Calculated properties

At the TASK level, an O dangling bond (single Si back-bond) near SiO2 on Si(110), model no. 2 (3.6 Å from interface 2 on the amorphous SiO2 side) (remark: one site in one model; shallow levels aren't counted; a metastable neutral radical may be missing) shows a thermodynamically stable charge state across the entire band gap of Si of -1 e.